Calculated properties

With LDA, we obtain for Mg2SiGeAs4 [I-4] a hole eff. mass (directional harmonic avg.) of 0.200 mₑ and a ΔH_mix relative to MgGeAs2 (I-42d) and MgSiAs2 (I-42d) of -0.406 meV atom⁻¹.

Calculations on monoclinic ScInGe2O7 [C2] with LDA yield a hole eff. mass (directional harmonic avg.) of 1.488 mₑ.

With r²SCAN+rVV10, we obtain for a sheet of monoclinic Zr3S4Se2 [C2/m] (2 layers) a hole eff. mass (directional harmonic avg.) of 0.238 mₑ.

Calculations on monoclinic Ca4SnPbO8 [P2/m] with PBEsol (remark: doubtful) yield a hole eff. mass (directional harmonic avg.) of 2.314 mₑ.

Calculations on rhombohedral CdSnO3 with PBEsol (remark: doubtful) yield a hole eff. mass (directional harmonic avg.) of 2.465 mₑ.

Calculations on a sheet of hexagonal WS2 [P63/mmc] (1 layer) with PBE+D3(BJ) yield a hole eff. mass (directional harmonic avg.) of 0.419 mₑ.

Calculations on CdZn3O4 [Cm] with PBE yield a hole eff. mass (directional harmonic avg.) of 0.319 mₑ.

With PBEsol, we obtain for In2Ga4AsP5 [Cm] a hole eff. mass (directional harmonic avg.) of 0.158 mₑ and a ΔH_mix relative to InGa2P3 (Cm) and InGa2As3 (Cm) of 4.355 meV atom⁻¹.

With PBE, we obtain for rhombohedral Y4Ti3SnO14 [R-3m] (remark: doubtful) a hole eff. mass (directional harmonic avg.) of 1.562 mₑ.

Calculations on rhombohedral YCoO3 [R-3c] with PBE (remark: doubtful: the gap is so narrow that the bands may be inverted) yield a hole eff. mass (directional harmonic avg.) of 2.693 mₑ.

Calculations on orthorhombic ordered Si0.5Ge0.5O2 [Pnc2] with PBEsol (remark: doubtful) yield a hole eff. mass (directional harmonic avg.) of 0.982 mₑ.

With PBEsol+D3, we obtain for monoclinic BaSeS3 [P21/m] a hole eff. mass (directional harmonic avg.) of 0.589 mₑ.

Calculations on monoclinic Zn7Hg2S3Te6 [Cm] with r²SCAN yield a hole eff. mass (directional harmonic avg.) of 0.198 mₑ and a ΔH_mix relative to Hg3STe2 (P3m1) and Zn3STe2 (P3m1) of 7.171 meV atom⁻¹.

With PBE, we obtain for Al5InP3As3 [Cm] a hole eff. mass (directional harmonic avg.) of 0.280 mₑ and a ΔH_mix relative to In2PAs (Cm) and Al2PAs (Cm) of 8.857 meV atom⁻¹.

With LDA, we obtain for a sheet of hexagonal ordered In0.5Ga0.5Se [P63mc] (4 layers) a hole eff. mass (directional harmonic avg.) of 1.329 mₑ.

Calculations on cubic La3YAl4O12 [Im-3m] with PBE (remark: doubtful) yield a hole eff. mass (directional harmonic avg.) of 0.873 mₑ.

Calculations on rhombohedral Hf3Si3N8 [R3] with PBE yield a hole eff. mass (directional harmonic avg.) of 1.500 mₑ.

With LDA, we obtain for orthorhombic Al8AsPSb6 [Amm2] (remark: doubtful) a hole eff. mass (directional harmonic avg.) of 0.342 mₑ.

With PBEsol, we obtain for GeSb2Se2Te2 [R3m] (remark: doubtful: the gap is so narrow that the bands may be inverted) a hole eff. mass (directional harmonic avg.) of 0.154 mₑ.

Calculations on monoclinic SnSi2O6 [C2] with r²SCAN (remark: doubtful) yield a hole eff. mass (directional harmonic avg.) of 3.051 mₑ.

Calculations on Ge2SSe [P21/m] with vdW-DF-cx yield a hole eff. mass (directional harmonic avg.) of 0.407 mₑ.

With PBEsol, we obtain for Cd8Se3STe4 [P3m1] (remark: doubtful: the gap is so narrow that the bands may be inverted) a hole eff. mass (directional harmonic avg.) of 0.131 mₑ.

Calculations on a sheet of monoclinic WMoS2Se2 [Pm] (2 layers) with PBE+D3(BJ) yield a hole eff. mass (directional harmonic avg.) of 1.048 mₑ.

With LDA, we obtain for rhombohedral GeSiO3 [R-3] a hole eff. mass (directional harmonic avg.) of 0.583 mₑ.